First-principles data

compound, system, functional, remark, result
amorphous HfO2 with a surface F density of 6.7 nm⁻², "reaction Mo(CO)6 → Mo(CO)5* + CO, 1.19 nm² cell, gas at 10 Pa", transition-state theory on optB88-vdW//r2SCAN+rVV10, r2SCAN+rVV10 missed its lab check on sticking probabilities; includes a rearrangement of the surface; one patch of a glass that a learned potential made; the slab has a lower form, Arrhenius activation energy of the reaction from the adsorbed state at 250 °C 1.32 eV; log10(k/s⁻¹) from the adsorbed state at 250 °C 0.2
bare TiN(100), "reaction Ru(tmm)(CO)3 → Ru(tmm)(CO)2* + CO* (Ru(tmm)(CO)3 = tricarbonyl(trimethylenemethane)ruthenium) at a full inhibitor layer of diethyl disulfide (bound by Et2S2 → 2 C2H5S*; 2.8 per nm²), 1.78 nm² cell, gas at 10 Pa", transition-state theory on optB88-vdW//r2SCAN+rVV10, not checked against measurements; its electronic state is in doubt; with estimated vibrations, "Arrhenius activation energy of the reaction from the adsorbed state at 250 °C 2.30 eV; log10(k/s⁻¹) from the adsorbed state at 250 °C -10.8; log₁₀ of the forward reaction rate per surface site (s⁻¹) at 250 °C, back reaction ignored -19.5"
"amorphous SiO2 with a methylated surface, used as a model of SiOCH, having 2.8 Si-CH3 and 1.4 OH per square nanometer", "reaction O-H* + Ru(acac)2(CO)2 → O-Ru(acac)(CO)2* + Hacac (Ru(acac)2(CO)2 = bis(acetylacetonato)dicarbonylruthenium) at a full inhibitor layer of acetic acid (bound by AcOH + OH* → C2H3O2* + H2O; 0.7 per nm²), 1.45 nm² cell, gas at 10 Pa", transition-state theory on HSE06-D3(BJ)//r2SCAN+rVV10, "not checked against measurements; crowded by its periodic images; from a constrained structure, not a true saddle; one patch of a glass that a learned potential made; the slab may have a lower form; the top may be a constrained point on the way into the layer; with estimated vibrations", Arrhenius activation energy of the reaction from the adsorbed state at 250 °C 2.02 eV; log10(k/s⁻¹) from the adsorbed state at 250 °C -7.8
clean W(110), "reaction HfCp(NMe2)3 → C11H22HfN3* + H* (by C-H scission; HfCp(NMe2)3 = (cyclopentadienyl)tris(dimethylamido)hafnium) at a full inhibitor layer of (dimethylamino)dimethyl(octyl)silane (bound by SiMe2(nOct)(NMe2) → SiC11H26N* + CH3*; 1.3 per nm²), 1.48 nm² cell, gas at 10 Pa", transition-state theory on optB88-vdW//r2SCAN+rVV10, not checked against measurements; an unconfirmed saddle; with estimated vibrations, Arrhenius activation energy of the reaction from the adsorbed state at 250 °C 1.03 eV; log10(k/s⁻¹) from the adsorbed state at 250 °C -1.7; log10 of the backward rate constant (s⁻¹) at 250 °C 8.8; decadic logarithm of the reaction probability per incident molecule at 250 °C -10.2